{"compound": "monoclinic Al₃InS₄Se₂", "space_group": "Cm", "method": "TASK", "remark": "doubtful", "average electron effective mass [m₀]": 0.50}
{"compound": "Ag2AlGaO4", "space_group": "P-3m1", "system": "1 + 1 superlattice", "method": "r2SCAN meta-GGA", "average electron effective mass [m₀]": 0.41}
{"compound": "tetragonal Ag₂Cu₂TiTe₄", "space_group": "I4̄2m", "method": "MS-PBEl", "average electron effective mass [m₀]": 1.04}
{"compound": "trigonal HgZn₅Se₂Te₄", "space_group": "P3m1", "method": "DFT-LDA", "remark": "doubtful: the gap is so narrow that the bands may be inverted", "average electron effective mass [m₀]": 0.05}
{"compound": "Rb2PoI6", "space_group": "I4/m", "method": "LAK", "average electron effective mass [m₀]": 0.54}
{"compound": "Li2BaSe2", "space_group": "I4/mmm", "method": "PBEsol+D3", "average electron effective mass [m₀]": 0.41}
{"compound": "tetragonal Al₇PSb₆", "space_group": "I4̄m2", "method": "DFT (PBEsol)", "average electron effective mass [m₀]": 0.21}
{"compound": "monoclinic Be₃CdSe₂Te₂", "space_group": "C2", "method": "DFT (PBEsol)", "remark": "doubtful", "average electron effective mass [m₀]": 0.49}
{"compound": "Li2PbS3", "space_group": "Imm2", "method": "r2SCAN meta-GGA", "average electron effective mass [m₀]": 0.44}
{"compound": "hexagonal SrMgNI", "space_group": "P6̄m2", "method": "r2SCAN meta-GGA", "average electron effective mass [m₀]": 0.23}
{"compound": "ZrSn2S3Se3", "space_group": "R3", "method": "DFT-LDA", "remark": "doubtful: the gap is so narrow that the bands may be inverted", "average electron effective mass [m₀]": 0.53}
{"compound": "Na2LiBi", "space_group": "P63/mmc", "method": "r2SCAN meta-GGA", "average electron effective mass [m₀]": 0.08}